Compound & Symmetry & System & Method & Result \\
\hline
LaPdGa5 & P4/mmm & neutral Pd vacancy, 28-atom cell & PBEsol+DMFT & largest lasting moment of a d shell in the paramagnet 0.014 μB; largest instantaneous moment of a d shell 0.788 μB \\
SrVNiAs2 & I-4m2 & neutral H interstitial, 25-atom cell & PBEsol+DMFT & largest lasting moment of a d shell in the paramagnet 1.104 μB; largest instantaneous moment of a d shell 2.159 μB \\
CuAl2O4 & No. 141 & zinc incorporated on the copper sublattice, sublattice concentration 1/4 & PBEsol+DMFT & largest lasting moment of a d shell in the paramagnet 0.947 μB; largest instantaneous moment of a d shell 0.975 μB \\
CrP2 & No. 12 & (100) surface, 3.5 Å thick film & PBEsol+DMFT & largest lasting moment of a d shell in the paramagnet 0.820 μB; largest instantaneous moment of a d shell 2.105 μB; mass enhancement of the quasiparticles 2.027 \\
LaRh3Ga2 & No. 191 & - & PBEsol+DMFT & largest lasting moment of a d shell in the paramagnet 0.038 μB; largest instantaneous moment of a d shell 1.192 μB \\
ScMnCo2C & No. 123 & - & PBEsol+DMFT & largest lasting moment of a d shell in the paramagnet 1.288 μB; largest instantaneous moment of a d shell 2.199 μB; mass enhancement of the quasiparticles 2.334 \\
Ti4Fe3Pd & No. 123 & neutral iron vacancy (site 2 of 3), calculated in a cell of 32 atoms & PBEsol+DMFT & largest lasting moment of a d shell in the paramagnet 0.496 μB; largest instantaneous moment of a d shell 1.805 μB \\
VSnS4 & P2/c & neutral S-on-Sn antisite, 24-atom cell & PBEsol+DMFT & largest lasting moment of a d shell in the paramagnet 1.365 μB; largest instantaneous moment of a d shell 2.104 μB \\
Co2Pt4AuCu & No. 99 & iron incorporated on the cobalt sublattice (site 2 of 2), with 25% iron & PBEsol+DMFT & largest lasting moment of a d shell in the paramagnet 2.748 μB; largest instantaneous moment of a d shell 2.929 μB \\
TiCoNi2Al2 & No. 65 & (010) surface, 12.4 Å thick film & PBEsol+DMFT & largest lasting moment of a d shell in the paramagnet 0.130 μB; largest instantaneous moment of a d shell 1.598 μB; mass enhancement of the quasiparticles 1.257 \\
hexagonal FeGe & P6/mmm & Nb substituting for Ge (site 2 of 2), 1 in 18 & PBEsol+DMFT & largest lasting moment of a d shell in the paramagnet 1.140 μB; largest instantaneous moment of a d shell 1.964 μB \\
Co3Si & No. 194 & germanium incorporated on the silicon sublattice, sublattice concentration 1/6 & PBEsol+DMFT & largest lasting moment of a d shell in the paramagnet 0.287 μB; largest instantaneous moment of a d shell 1.439 μB \\